At the M06-SX level, Ta2Pb (I4/mmm) (-3.6% biaxial strain in the (110) plane, other dimensions held) shows a calculated Eg of 0.0 eV. According to revPBE0, AsGaInP (P222_1, #17) has a calculated Eg of 1.8 eV. At the r²SCAN level, Cs2O4Te (I4/mmm, #139) (remark: doubtful: two programs disagree under PBEsol) shows a calculated Eg of 1.5 eV. At the HSE06 level, B2GaInP3Sb (Cm, #8) shows a calculated Eg of 0.0 eV. According to DD-r2SCANH, RbPbTlBr6 (rubidium lead thallium bromide) (P312, #149) (+1.5% biaxial strain in the (11-20) plane, other dimensions held) has a calculated Eg of 3.4 eV. At the PBE0-1/3 level, LaScTa2O8 (lanthanum scandium tantalum oxide) (C2, #5) (on the lattice of LaLuTa2O8) shows a calculated Eg of 6.9 eV. According to PBEsol+D3+SOC, Be2SSe (P-4m2, #115) (at 3 GPa) has a calculated Eg of 2.2 eV. At the PBEsol level, Cl2F2KNi (P4/mmm, #123) shows a calculated Eg of 0.0 eV. According to optB88-vdW, Al3As2Ga2Sb3 (R3m, #160) (at 1.5 GPa) has a calculated Eg of 0.4 eV. According to rev-vdW-DF2, Nb2TiSnS8 (niobium titanium tin sulfide) (P-1, #2) (+3% uniaxial strain along [001], other dimensions held) has a calculated Eg of 0.0 eV. At the PBEsol0 level, Pb3ZnSTe3 (Amm2) shows a calculated Eg of 1.7 eV. At the HISS level, Ba2SrCa (P4mm) shows a calculated Eg of 0.0 eV. According to TM, ScRh5 intermetallic (Cmmm, #65) has a calculated Eg of 0.0 eV. According to r²SCAN, BaSnTe2 (barium tin telluride) (P4/mmm, #123) has a calculated Eg of 0.8 eV. At the HSE06 level, As4Ga5Sb (R3m, #160) (at 6 GPa) shows a calculated Eg of 0.8 eV. At the HSE06 level, Al3AsP2 (I-4m2, #119) (+3% biaxial strain in the (001) plane) shows a calculated Eg of 1.9 eV. According to r²SCAN, Al2CdGeN4 (I-42m, #121) has a calculated Eg of 2.6 eV. According to LDA, MgZnO2 (P4/nmm) (at 8 GPa) has a calculated Eg of 2.6 eV. As measured, Mg0.5Zn0.5O (alloy) has a band gap of 4.5 eV (film). According to HSE06, BBa2BrN2 (R-3m, #166) has a calculated Eg of 3.2 eV. According to SOGGA, Ti4C (I41/amd) has a calculated Eg of 0.0 eV. At the HSE06 level, Ba2Cu3P (barium copper phosphide) (Pmm2, #25) shows a calculated Eg of 0.0 eV. At the v2-sregTM level, Ca2AuCuP2 (P-6m2) (+1% biaxial strain in the (10-10) plane) shows a calculated Eg of 0.0 eV. At the LDA level, CaSn2Sb (calcium tin antimonide) (P4/mmm, #123) (-4.5% biaxial strain in the (001) plane) shows a calculated Eg of 0.0 eV. At the HISS level, orthorhombic BaO3Ti (+0.75% shear strain between [001] and [010]) shows a calculated Eg of 4.4 eV. In the lab, unstrained BaO3Ti (tetragonal, P4mm) shows a band gap of 3.3 eV. According to r2SCAN+SOC, RuPb2 (I4/mcm) (at 1.5 GPa) has a calculated Eg of 0.0 eV. According to HISS, La4Ga2Pb3Ge3 (lanthanum gallium lead germanide) (C2, #5) has a calculated Eg of 0.0 eV. According to GW (G₀W₀@r2SCAN), InAl4P5 (indium aluminum phosphide) (Imm2, #44) (+2.25% shear strain between [100] and [001]) has a calculated Eg of 2.2 eV. At the vdW-DF-cx level, Al4CdP4Te (R3m, #160) (+2% uniaxial strain along [11-20]) (remark: doubtful: the gap is so narrow that the bands may be crossed or inverted) shows a calculated Eg of 0.1 eV. At the HSE06+D3(BJ) level, alpha-As2Te3 (C2/m) shows a calculated Eg of 0.5 eV. When it is measured, the band gap is 1.0 eV (298 K). At the TASK level, KRbNa2Se2 (potassium rubidium sodium selenide) (P4mm, #99) shows a calculated Eg of 4.8 eV. According to HISS, NbPd2Al (P4/mmm) (at 4 GPa) has a calculated Eg of 0.0 eV. At the LDA level, Fe2Se3 (iron selenide) (R-3c, #167) shows a calculated Eg of 0.0 eV.